First-principles data

When Pd5In [P-6m2] is calculated with PET-MAD-S 1.6 (machine-learned potential), the lowest zone-centre optic mode frequency (negative when imaginary) is 48.31 cm-1.
We ran PET-OMat-S (machine-learned potential) on FeGa2Si [#194] (under biaxial strain of -2.4% in the (0001) plane) and found that its lowest zone-centre optic mode frequency (negative when imaginary) is 101.7 cm-1.
We ran HSEsol on NiPtAs2 [#164] and found that its lowest zone-centre optic mode frequency (negative when imaginary) is 85.42 cm-1.
When Th2N2Se [#164] (+2% uniaxial deformation along [1-100], cell otherwise fixed) is calculated with DFT-PBEsol, the lowest zone-centre optic mode frequency (negative when imaginary) is 96.86 cm-1, the relative permittivity ε_r (electronic contribution, averaged over directions) is 8.271 and the direction-averaged n(0) is 2.876.
When La5Te [#123] is calculated with DFT-PBEsol, the lowest zone-centre optic mode frequency (negative when imaginary) is 38.11 cm-1.
We ran DFT-HSE06 on CoB2O4 [C2/c] (remark: not the ground state; doubtful: the run may have ended in a false, metastable or unconverged electronic or spin state) and found that its lowest zone-centre optic mode frequency (negative when imaginary) is -1076 cm-1.
When MnSiO3 [R-3] (-0.8% biaxial strain in the (0001) plane) is calculated with DFT-r2SCAN, the lowest zone-centre optic mode frequency (negative when imaginary) is 179.0 cm-1.
We ran PET-OMat-S (machine-learned potential) on InAl2B2As5 [R3m] and found that its lowest zone-centre optic mode frequency (negative when imaginary) is 31.78 cm-1.
We ran DFT-HSE06 on RbKNaP [#186] and found that its lowest zone-centre optic mode frequency (negative when imaginary) is 52.51 cm-1.
When O [#63] (at 3 GPa) is calculated with r2SCAN+D3(BJ), the lowest zone-centre optic mode frequency (negative when imaginary) is 135.9 cm-1.
We ran MACE-MPA-0 (machine-learned potential) on V4InZnC2 [P-6m2] and found that its lowest zone-centre optic mode frequency (negative when imaginary) is 69.71 cm-1.
We ran DFT-PBEsol on Au3InSnBi [#146] (under +1.8% shear between [11-20] and [1-100]) and found that its lowest zone-centre optic mode frequency (negative when imaginary) is 33.17 cm-1.
When ordered Al0.75In0.25As [#215] (at 1.5 GPa) is calculated with DFT-r2SCAN, the lowest zone-centre optic mode frequency (negative when imaginary) is 73.59 cm-1, the relative permittivity ε_r (electronic contribution, averaged over directions) is 8.884, the direction-averaged n(0) is 2.981 and the birefringence n_∥ − n_⊥ relative to the optic axis is 0.000.
When Li3Sc3Ag3Al2Ga [#44] (under biaxial strain of -0.5% in the (001) plane) is calculated with DFT-PBEsol, the lowest zone-centre optic mode frequency (negative when imaginary) is 75.79 cm-1.
When TiMoS4 [R3m] is calculated with r2SCAN+D3(BJ), the lowest zone-centre optic mode frequency (negative when imaginary) is 33.53 cm-1.
When NbAsS [#71] is calculated with optB88-vdW, the lowest zone-centre optic mode frequency (negative when imaginary) is -40.97 cm-1.
When Tl3TaSe4 [I-43m] is calculated with PET-OMat-S (machine-learned potential), the lowest zone-centre optic mode frequency (negative when imaginary) is 22.64 cm-1.
We ran DFT-r2SCAN on Sn2Si3C4Ge [#156] (under uniaxial strain of +0.5% in the [11-20] direction) and found that its lowest zone-centre optic mode frequency (negative when imaginary) is 72.91 cm-1.
We ran BLYP on Ca3MgO [Pm-3m] and found that its lowest zone-centre optic mode frequency (negative when imaginary) is 143.9 cm-1.
We ran DFT-PBEsol on Hf2ZrTiO8 [Imm2] and found that its lowest zone-centre optic mode frequency (negative when imaginary) is 50.73 cm-1, its isotropic average of the lattice thermal conductivity tensor at 300 K is 5.498 W/m-K and its isotopically pure lattice thermal conductivity κ_pure at 300 K, averaged over x, y and z is 5.513 W/m-K.
When Ti6O [#162] is calculated with DFT-r2SCAN, the lowest zone-centre optic mode frequency (negative when imaginary) is 154.8 cm-1.
We ran DFT-r2SCAN on MgYScHfO6 [#146] (under biaxial strain of -3.6% in the (0001) plane) and found that its lowest zone-centre optic mode frequency (negative when imaginary) is 149.7 cm-1, its relative permittivity ε_r (electronic contribution, averaged over directions) is 3.991, its direction-averaged n(0) is 1.998 and its birefringence n_∥ − n_⊥ relative to the optic axis is -0.010.
When NbAl [Cmcm] is calculated with HSEsol, the lowest zone-centre optic mode frequency (negative when imaginary) is 123.4 cm-1.
When Ag3VTe4 [#215] is calculated with AM05, the lowest zone-centre optic mode frequency (negative when imaginary) is 37.56 cm-1.